{"formula": "CaYMg2Au4", "sg": "R-3m", "xc": "r²SCAN", "absorption of a small sphere in water (400 to 700 nm) [μm²/μm³]": 40, "absorption of a small sphere in water (700 to 1350 nm) [μm²/μm³]": 1.9}
{"formula": "trigonal BaNbO₆Sb", "sg": "No. 163", "xc": "r²SCAN+SOC", "valence spin splitting [meV]": 0.00, "valence spin splitting coefficient α [eV Å]": 0.00, "conduction spin splitting [meV]": 0.00, "conduction spin splitting coefficient α [eV Å]": 0.00}
{"formula": "Ag2GeTeO6", "sg": "R3", "xc": "r²SCAN", "distance to the next valence band [eV]": 0.00}
{"formula": "BaCu2Sn2", "sg": "C2/m", "xc": "r²SCAN", "colour CIELAB (L*)": 76, "colour CIELAB (a*)": -3, "colour CIELAB (b*)": 2, "colour CIELAB (C*)": 4}
{"formula": "orthorhombic CsCe₂CuS₄ (cesium cerium copper sulfide)", "sg": "No. 63", "xc": "r²SCAN+rVV10", "other spins edge below the valence band top [eV]": 0.02, "other spins edge above the conduction band bottom [eV]": 0.11}
{"formula": "hexagonal intermetallic Zr₃Rh₂In₃", "sg": "No. 189", "xc": "r²SCAN", "reflectance (450 nm) [%]": 51, "reflectance (550 nm) [%]": 56, "reflectance (633 nm) [%]": 57, "reflectance (650 nm) [%]": 58}
{"formula": "YNi2In2", "sg": "P4/nmm", "xc": "r²SCAN", "mean Bader charge (Y) [e]": 1.74, "mean Bader charge (Ni) [e]": -0.72, "mean Bader charge (In) [e]": -0.15}
{"formula": "monoclinic Cl₂PdSe₆", "sg": "No. 14", "xc": "r²SCAN+rVV10", "gap slope with pressure [meV/GPa]": -93.5, "computed gap slope with log volume [eV]": 1.73, "computed least direct gap slope with log volume [eV]": 1.59, "hydrostatic bulk modulus [GPa]": 18.5}
{"formula": "monoclinic intermetallic La₃AgSn₃", "sg": "No. 12", "xc": "r²SCAN", "resistivity times mean free path along worst axis [×10⁻¹⁶ Ω m²]": 72.7}
{"formula": "monoclinic MgInSi (magnesium indium silicide)", "sg": "No. 11", "xc": "r²SCAN", "electrons per atom (filled shells, In 5s)": 1.3, "band centre from the Fermi level (filled shells, In 5s) [eV]": -5.32, "electrons per atom (filled shells, In 5p)": 2.2, "band centre from the Fermi level (filled shells, In 5p) [eV]": -3.23, "electrons per atom (filled shells, Si 3p)": 3.3, "band centre from the Fermi level (filled shells, Si 3p) [eV]": -3.69}
{"formula": "monoclinic CaGdAl₃O₇ (calcium gadolinium aluminum oxide)", "sg": "No. 4", "case": "Gd-155 Mossbauer data", "xc": "r²SCAN", "isomer shift against a source in SmPd3 (Gd) [mm/s]": 0.58, "quadrupole coupling (Gd) [mm/s]": -8.79, "field gradient Vzz (Gd) [×10²¹ V/m²]": -20.0, "field gradient's asymmetry (Gd)": 0.25}
{"formula": "trigonal Mg₂Al₂S₅ (magnesium aluminum sulfide)", "sg": "No. 164", "xc": "r²SCAN+rVV10", "elastic constant (C11) [GPa]": 125, "elastic constant (C12) [GPa]": 42.5, "elastic constant (C13) [GPa]": 16.6, "elastic constant (C33) [GPa]": 58.6, "elastic constant (C44) [GPa]": 15.3, "elastic constant (C14) [GPa]": 2.1}
{"formula": "rhombohedral Br₂CeH", "sg": "No. 160", "xc": "r²SCAN+rVV10", "volume [Å³/atom]": 24.6}
{"formula": "triclinic C₆H₄CuN₅", "sg": "No. 2", "xc": "r²SCAN+rVV10", "bulk modulus [GPa]": 24}
{"formula": "tetragonal Ga₂Po₄Zn", "sg": "No. 111", "xc": "r²SCAN+rVV10", "nearest neighbours (Zn–Po) [Å]": 2.73, "nearest neighbours (Ga–Po) [Å]": 2.74}
{"formula": "rhombohedral intermetallic Sc₄RhAu₂Zn", "sg": "No. 166", "xc": "r²SCAN", "mean Bader charge (Sc) [e]": 1.59, "mean Bader charge (Rh) [e]": -1.79, "mean Bader charge (Au) [e]": -1.88, "mean Bader charge (Zn) [e]": -0.81}
{"formula": "orthorhombic intermetallic YIrSn₂", "sg": "No. 63", "xc": "r²SCAN", "mean Bader basin volume (Y) [Å³]": 16.2, "mean Bader basin volume (Ir) [Å³]": 25.3, "mean Bader basin volume (Sn) [Å³]": 22.9}
{"formula": "tetragonal Li₂UNpN₄ (lithium uranium neptunium nitride)", "sg": "No. 119", "xc": "r²SCAN", "sizes of spin moments (with spin-orbit coupling, Np) [μB]": 2.26}
{"formula": "tetragonal intermetallic Pt₂CoAl", "sg": "No. 139", "xc": "r²SCAN", "site moments (Pt) [μB]": 0.16, "site moments (Co) [μB]": 2.02, "site moments (Al) [μB]": -0.04}
{"formula": "orthorhombic AsBaCaMgP", "sg": "No. 36", "xc": "HSE", "computed least direct gap [eV]": 1.50, "computed band gap with spin-orbit coupling [eV]": 1.29}
{"formula": "tetragonal intermetallic Rh₂PtZn₄", "sg": "No. 139", "xc": "r²SCAN", "plasma frequency [eV]": 4.23, "rms Fermi velocity [×10⁵ m/s]": 7.70, "resistivity times mean free path [×10⁻¹⁶ Ω m²]": 21.5, "lowest plasma frequency [eV]": 3.76, "highest plasma frequency [eV]": 4.44, "resistivity times mean free path along best axis [×10⁻¹⁶ Ω m²]": 19.8}
{"formula": "tetragonal LaCu₄P₃ (lanthanum copper phosphide)", "sg": "No. 129", "xc": "r²SCAN", "band centre from the Fermi level (filled shells, P 3p) [eV]": -4.52}
{"formula": "orthorhombic HfAlB₄ (hafnium aluminum boride)", "sg": "No. 71", "xc": "r²SCAN", "electrons per atom (filled shells, Hf 5d)": 3.1, "band centre from the Fermi level (filled shells, Hf 5d) [eV]": -4.12, "electrons per atom (filled shells, Al 3p)": 1.4, "band centre from the Fermi level (filled shells, Al 3p) [eV]": -7.36, "electrons per atom (filled shells, B 2p)": 2.6, "band centre from the Fermi level (filled shells, B 2p) [eV]": -5.27}
{"formula": "tetragonal Ba₂NbVO₆ (barium niobium vanadium oxide)", "sg": "No. 139", "xc": "r²SCAN+U", "bulk over shear modulus": 1.65, "longitudinal sound speed [km/s]": 6.81, "transverse sound speed [km/s]": 3.94, "mean sound speed [km/s]": 4.37, "Debye temperature [K]": 550, "minimum lattice thermal conductivity [W/(m K)]": 1.5}
{"formula": "YAuGeTe3", "sg": "Cmcm", "xc": "r²SCAN+rVV10", "interband ε2 (0.5 eV)": 0.56, "interband ε2 (0.75 eV)": 1.2, "interband ε2 (1 eV)": 2.0, "interband ε2 (1.25 eV)": 4.7, "interband ε2 (1.5 eV)": 5.8, "interband ε2 (2 eV)": 17}
{"formula": "tetragonal ordered YMg₀.₅Zn₁.₅Au₂", "sg": "No. 115", "xc": "r²SCAN", "mean Bader charge (Y) [e]": 1.82, "mean Bader charge (Mg) [e]": 1.55, "mean Bader charge (Au) [e]": -1.34, "mean Bader charge (Zn) [e]": 0.06}
{"formula": "monoclinic CsBa₂MoF₈ (cesium barium molybdenum fluoride)", "sg": "No. 10", "xc": "r²SCAN+U", "formation energy [eV/atom]": -3.50}
{"formula": "monoclinic Mo₂O₁₃P₃", "sg": "No. 9", "xc": "r²SCAN+U", "other spins edge below the valence band top [eV]": 1.05, "other spins edge above the conduction band bottom [eV]": 0.07}
{"formula": "Cs2RbPaO4", "sg": "P2/m", "xc": "r²SCAN", "computed least direct gap [eV]": 2.60, "computed band gap with spin-orbit coupling [eV]": 2.39}
{"formula": "monoclinic PdCuGe (palladium copper germanide)", "sg": "No. 12", "xc": "r²SCAN", "mean Bader charge (Pd) [e]": -0.31, "mean Bader charge (Cu) [e]": 0.04, "mean Bader charge (Ge) [e]": 0.27}
{"formula": "orthorhombic ordered K₀.₅Na₀.₅AgI₂", "sg": "No. 23", "xc": "r²SCAN+rVV10", "hole mass (along b) [m_e]": 0.38, "hole mass (along a) [m_e]": 0.56, "hole mass (along c) [m_e]": 1.0}
{"formula": "orthorhombic F₃NbO", "sg": "No. 63", "xc": "r²SCAN+rVV10", "elastic constant (C44) [GPa]": 172, "elastic constant (C55) [GPa]": 27.8, "elastic constant (C66) [GPa]": 22.6}